## cubic NaLi₂Sb (Fm3̄m)
HSE results
lowest optical phonon at the zone centre (negative if imaginary): 141.2 cm⁻¹

## monoclinic Pd₂InF₈ (C2/m), +0.5% uniaxial deformation along [010]
r²SCAN results
lowest optical phonon at the zone centre (negative if imaginary): 68.35 cm⁻¹

## tetragonal Cs₂SiCl₅Br (I4mm), constrained to the Cs₂GeCl₅Br lattice
r²SCAN results
lowest optical phonon at the zone centre (negative if imaginary): 48.41 cm⁻¹
mean electronic relative permittivity: 2.677
long-wavelength refractive index (mean over directions): 1.636
birefringence (extraordinary less ordinary index): 0.013

## rhombohedral ordered Hg₀.₄Zn₀.₆S (R3m)
r²SCAN results
lowest optical phonon at the zone centre (negative if imaginary): 21.82 cm⁻¹

## orthorhombic CsCoS₂ (Immm), -1.2% uniaxial deformation along [001]
MACE-MPA-0 (machine-learned potential) results
remark: doubtful: it relaxed to a cell whose proportions differ from the given one's by over 8%
lowest optical phonon at the zone centre (negative if imaginary): 15.58 cm⁻¹

## TaNi5 (F-43m)
SevenNet-0 (machine-learned potential) results
lowest optical phonon at the zone centre (negative if imaginary): -54.50 cm⁻¹

## CdO (Fm-3m), +2.4% biaxial strain in the (001) plane
BLYP results
lowest optical phonon at the zone centre (negative if imaginary): 141.4 cm⁻¹

## rhombohedral In₄AlAsSb₄ (R3m)
PET-OMat-S (machine-learned potential) results
lowest optical phonon at the zone centre (negative if imaginary): 23.49 cm⁻¹

## orthorhombic ZnBiI (Cmcm), +0.8% uniaxial deformation along [001]
LDA results
lowest optical phonon at the zone centre (negative if imaginary): 10.78 cm⁻¹

## triclinic Hf₂NbV₅S₁₂ (P1)
r²SCAN results
lowest optical phonon at the zone centre (negative if imaginary): 67.84 cm⁻¹

## orthorhombic TaVGa (Imma)
r²SCAN results
lowest optical phonon at the zone centre (negative if imaginary): 111.7 cm⁻¹

## HgCd4SSe4 (Imm2)
PET-OMAD-S (machine-learned potential) results
lowest optical phonon at the zone centre (negative if imaginary): 24.55 cm⁻¹
mean lattice thermal conductivity at 300 K: 2.059 W/(m K)
mean lattice thermal conductivity at 300 K with a single isotope of each element: 2.079 W/(m K)

## TiHfCN (I-4m2)
MACE-MPA-0 (machine-learned potential) results
lowest optical phonon at the zone centre (negative if imaginary): 162.1 cm⁻¹

## cubic Pb₂AlTaO₆ (Fm3̄m)
r²SCAN results
lowest optical phonon at the zone centre (negative if imaginary): 13.47 cm⁻¹

## rhombohedral InCrO₂ (R3̄m), under biaxial strain of +1.5% in the (112̄0) plane, other dimensions fixed
HSE results
lowest optical phonon at the zone centre (negative if imaginary): 71.91 cm⁻¹

## orthorhombic Ag₂O₃ (Fdd2), (100) biaxial strain, ε = -2%
GGA-PBEsol results
lowest optical phonon at the zone centre (negative if imaginary): 104.9 cm⁻¹